Simulation summary

We ran optB88-vdW//rev-vdW-DF2 on the reaction CH2CH* + O* → C2H2* + OH* on Rh(211) (remark: not checked against measurements) and found that its reaction energy with each species adsorbed separately is -0.49 eV. We ran optB88-vdW//rev-vdW-DF2 on BHOC(CF3)(CHC(CF3)(O))(ads) → BOC(CF3)(CHC(CF3)(O))(ads) + H(ads) on Ir(111) (remark: not checked against measurements) and found that its reaction energy with each species adsorbed separately is -0.45 eV. When the dissociation step *C2H5 → *CH3 + *CH2 on the (10-15) facet of Ru is calculated with RPBE//rev-vdW-DF2 (remark: not checked against measurements), the reaction energy with each species adsorbed separately is -0.18 eV. When the reaction [C4H4N]* + Hf(NMe2)4 → NMe2* + [C4H4N]Hf(NMe2)3 (Hf(NMe2)4 = tetrakis(dimethylamido)hafnium) at a full inhibitor layer of pyrrole (bound by pyrrole + OH* → C4H4N* + H2O; 3.3 per nm²) on amorphous HfO2 with 6.7 OH per nm² (1.19 nm² cell) is calculated with r2SCAN+rVV10 (remark: not checked against measurements; one patch of a glass that a learned potential made; other bonds change too), the reaction energy including product desorption, relative to the separated reactants is 0.15 eV. We ran rev-vdW-DF2 on AlH(CH3)2* + TiF4* → AlH(CH3)2F* + TiF3* on Al3Ti(110) (Al termination) (remark: this method puts whole depositions too far uphill) and found that its reaction energy with each species adsorbed separately is 0.51 eV. When the reaction O-SiCl3* + NH3 → O-SiCl2(NH2)* + HCl (co-reactant's ligand exchange; following O-H* + SiCl4 → O-SiCl3* + HCl; the grafted Si is bonded to one O of the surface) on α-cristobalite SiO2(101) with 4.9 single silanols per nm² (1.63 nm² cell) is calculated with ωB97M-V//r2SCAN+rVV10 with a CCSD(T) cluster correction (remark: not checked against measurements), the E_rxn (separated products vs. separated reactants) is 0.04 eV, the energy change from separated reactants to products still adsorbed on the surface is -0.43 eV and the energy of desorption of the gaseous product is 0.46 eV. When the reaction AsH3 → AsH2* + H* on clean Si0.5Ge0.5(100)-p(2×2) with buckled dimers (1.22 nm² supercell) is calculated with optB88-vdW//r2SCAN+rVV10 (remark: not checked against measurements; one random arrangement of the alloy), the adsorbed-product state energy with respect to the isolated reactants is -1.53 eV. We ran optB88-vdW//rev-vdW-DF2 on the surface dissociation step CH2CNCH2* + * → CH2NCCH* + H* on Ni/Si-terminated NiSi(111) (remark: not checked against measurements; the surface itself rearranges) and found that its reaction energy with each species adsorbed separately is -0.09 eV. When the reaction Si-H* + Hf(NEtMe)4 → Si-NEtMe* + HfH(NEtMe)3 (Hf(NEtMe)4 = tetrakis(ethylmethylamido)hafnium) on Si(100)-(2×1) with two H per dimer, one on each dimer atom (1.18 nm² supercell) is calculated with rev-vdW-DF2//r2SCAN+rVV10 (remark: not checked against measurements), the adsorbed-product state energy with respect to the isolated reactants is -0.39 eV, the reaction energy including product desorption, relative to the separated reactants is 0.37 eV and the energy required to desorb the gaseous product is 0.76 eV. We ran rev-vdW-DF2 on CHNH2* → NH2* + CH* on the Si-terminated C49-TiSi2(021) surface (a < c < b) (remark: not checked against measurements) and found that its reaction energy with each species adsorbed separately is -1.59 eV. We ran r2SCAN+rVV10//rev-vdW-DF2 on the reaction AlH(acac)* → AlH* + acac* on Mo(110) (acac: acetylacetonate) (remark: this method puts whole depositions too far uphill) and found that its reaction energy with each species adsorbed separately is 0.38 eV. When the reaction TiCl4 → TiCl3* + Cl* at a full inhibitor layer of butanethiol (bound by BuSH → C4H9S* + ½ H2; 5.6 per nm²) on bare TiN(100) (1.78 nm² cell) is calculated with optB88-vdW//r2SCAN+rVV10 (remark: not checked against measurements; other bonds change too; the inhibitors move aside, over an unknown barrier; the reference layer relaxed to a lower form), the adsorbed-product state energy with respect to the isolated reactants is 0.93 eV. When the reaction [C4H8O]* + Mo(CO)6 → [C4H8O]Mo(CO)5* + CO at a full inhibitor layer of butanal (bound by butanal → C4H8O*; 0.9 per nm²) on amorphous Si3N4 with 4.3 NH2 and 4.3 NH per nm² (1.16 nm² cell) is calculated with HSE06-D3(BJ)//r2SCAN+rVV10 (remark: not checked against measurements; its edge-sharing tetrahedra may be unusually reactive; one patch of a glass that a learned potential made; the separated products may be too high; the slab has a lower form), the reaction energy including product desorption, relative to the separated reactants is 1.55 eV. When the reaction Si-O + HF → Si-F + H-O of one molecule with one Si-O bond in amorphous Si40O70 cell representing SiOₓ at x = 1.75 (at one Si–O bond (1.65 Å) chosen for its low-lying transition state, where the attacked Si has 3 O and 1 Si neighbors and the leaving O has 2 Si neighbors and a bond angle of 135°) is calculated with rev-vdW-DF2 on r2SCAN+rVV10 geometries (remark: the same calculation in r2SCAN+rVV10 missed its lab check on reaction energies; the glass is a bond-switching model), the ΔE_r with respect to the isolated gas molecule and the empty glass host (exothermic if < 0) is -0.73 eV. We ran rev-vdW-DF2 on loss of one F atom from adsorbed AlFI to the surface, forming AlI* and F*, on Al-terminated Al3Ta(110) (remark: this method puts whole depositions too far uphill; the surface itself rearranges) and found that its reaction energy with each species adsorbed separately is 0.55 eV. When the reaction Si-CH3 + HCl → Si-Cl + CH4 of one molecule with one Si-CH3 bond in porous organosilicate glass (SiCOH) with two methyl groups to three Si (modelled as Si27C18O45H54) (lowest found in a search over such bonds) is calculated with rev-vdW-DF2 on r2SCAN+rVV10 geometries (remark: the same calculation in r2SCAN+rVV10 missed its lab check on reaction energies; the glass is a bond-switching model), the energy change on reaction (starting from the free gas and the empty glass, by-product lost to the gas phase, negative if energetically favoured) is -1.03 eV.